Within PBE, a neutral V<sub>Sn</sub> center (site 1 of 2) in Ag<sub>5</sub>CuSn<sub>2</sub> (Pmm2, No. 25) (32-site supercell) is found to have a density of electronic states g(E) within roughly 0.4 eV on either side of the Fermi level of 0.304 states/eV per atom.
Within PBE, a neutral V<sub>Sr</sub> center in SrIrO<sub>3</sub> (Cmcm, No. 63) (30-site supercell) (remark: doubtful) is found to have a density of electronic states g(E) within roughly 0.4 eV on either side of the Fermi level of 0.556 states/eV per atom.
Within WC, Zn substituting for Au in W2AuAl5 (P4/mmm) (1 in 4) is found to have a density of electronic states g(E) within roughly 0.4 eV on either side of the Fermi level of 0.269 states/eV per atom.
LuPdIn (P31m, No. 157) was studied in PBEsol, where its density of electronic states g(E) within roughly 0.4 eV on either side of the Fermi level equals 0.575 states/eV per atom.
Within PBEsol, a Si<sub>Sb</sub> center (next to 1 B) in In<sub>3</sub>B<sub>2</sub>AlSb<sub>6</sub> (P2, No. 3) (substitution level 1/12) (remark: doubtful) is found to have a density of electronic states g(E) within roughly 0.4 eV on either side of the Fermi level of 0.181 states/eV per atom.
A Ta<sub>Zr</sub> center (site 1 of 2) in Zr<sub>4</sub>MoC<sub>5</sub> (R-3m, No. 166) (substitution level 1/12) was studied in r2SCAN, where its density of electronic states g(E) within roughly 0.4 eV on either side of the Fermi level equals 0.221 states/eV per atom.
Within LDA, a neutral Sn antisite on the Te site (Sn_Te) (site 2 of 2) in ordered SnS0.5Se0.5Te (P3m1, #156) (24-atom cell) is found to have a density of electronic states g(E) within roughly 0.4 eV on either side of the Fermi level of 0.420 states/eV per atom.
Zr substituting for Sc in ScTaB4 (Pmmm) (1 in 4) was studied in PBEsol, where its density of electronic states g(E) within roughly 0.4 eV on either side of the Fermi level equals 0.142 states/eV per atom.
A neutral B<sub>i</sub> center in NbWMoSi<sub>6</sub> (Fmm2, No. 42) (27-site supercell) was studied in PBE, where its density of electronic states g(E) within roughly 0.4 eV on either side of the Fermi level equals 0.187 states/eV per atom.
A neutral H<sub>i</sub> center in Ge<sub>5</sub>C (I-4m2, No. 119) (30-site supercell) was studied in PBEsol, where its density of electronic states g(E) within roughly 0.4 eV on either side of the Fermi level equals 0.176 states/eV per atom.
A Zr<sub>Nb</sub> center in NbRuAl<sub>2</sub> (I-4m2, No. 119) (12.5% Zr-doped) was studied in PBEsol, where its density of electronic states g(E) within roughly 0.4 eV on either side of the Fermi level equals 0.467 states/eV per atom.
A S<sub>Sb</sub> center in In<sub>2</sub>PSb (R3m, No. 160) (substitution level 1/7) was studied in PBE, where its density of electronic states g(E) within roughly 0.4 eV on either side of the Fermi level equals 0.120 states/eV per atom.
Within PBE, PbGe<sub>11</sub> (P3m1, No. 156) (remark: doubtful) is found to have a density of electronic states g(E) within roughly 0.4 eV on either side of the Fermi level of 0.110 states/eV per atom.
orthorhombic WTe<sub>2</sub> was studied in PBE, where its density of electronic states g(E) within roughly 0.4 eV on either side of the Fermi level equals 0.286 states/eV per atom.
TiAl<sub>3</sub> (C2/m, No. 12) was studied in PBE, where its density of electronic states g(E) within roughly 0.4 eV on either side of the Fermi level equals 0.357 states/eV per atom.
A Sc<sub>Zr</sub> center in C15 ZrW<sub>2</sub> (25% Sc-doped) was studied in RPBE, where its density of electronic states g(E) within roughly 0.4 eV on either side of the Fermi level equals 0.595 states/eV per atom.
A neutral B<sub>i</sub> center in pyrite-type SiP<sub>2</sub> (24-site supercell) was studied in vdW-DF-cx, where its density of electronic states g(E) within roughly 0.4 eV on either side of the Fermi level equals 0.104 states/eV per atom.
Within WC, a Ga<sub>Fe</sub> center in Ni<sub>3</sub>Fe (P4/mmm, No. 123) (12.5% Ga doping, +2.4% biaxial strain in the (001) plane) is found to have a density of electronic states g(E) within roughly 0.4 eV on either side of the Fermi level of 0.851 states/eV per atom, a spin polarization near E<sub>F</sub> of -51.92 %, a total spin moment m<sub>s</sub> of the cell of 33.69 μB and a largest single-site spin moment (m<sub>max</sub>) of 2.845 μB.
Within PBEsol, a neutral V<sub>Co</sub> center in inverse Heusler Mn<sub>2</sub>CoSi (F-43m, No. 216) (32-site supercell) (remark: doubtful) is found to have a density of electronic states g(E) within roughly 0.4 eV on either side of the Fermi level of 0.655 states/eV per atom, a total spin moment m<sub>s</sub> of the cell of 20.87 μB and a largest single-site spin moment (m<sub>max</sub>) of 2.721 μB.
Within r2SCAN, a neutral V<sub>Th</sub> center in ThRu<sub>2</sub>Ge<sub>2</sub> (I4/mmm, No. 139) (25-site supercell) is found to have a density of electronic states g(E) within roughly 0.4 eV on either side of the Fermi level of 0.495 states/eV per atom.
Within PBE, a P<sub>C</sub> center in ZrTiC<sub>2</sub> (R-3m, No. 166) (7.14% P-doped) is found to have a density of electronic states g(E) within roughly 0.4 eV on either side of the Fermi level of 0.188 states/eV per atom.
An In<sub>Si</sub> center in Li<sub>2</sub>Si (R-3m, No. 166) (substitution level 1/8) was studied in PBE, where its density of electronic states g(E) within roughly 0.4 eV on either side of the Fermi level equals 0.186 states/eV per atom.
Within PBEsol, a Cu<sub>Ir</sub> center in Ir<sub>2</sub>AlSi<sub>2</sub> (P-3m1, No. 164) (25% Cu-doped) is found to have a density of electronic states g(E) within roughly 0.4 eV on either side of the Fermi level of 0.292 states/eV per atom.
TaWMoP<sub>3</sub> (Cm, No. 8) was studied in PBE, where its density of electronic states g(E) within roughly 0.4 eV on either side of the Fermi level equals 0.443 states/eV per atom.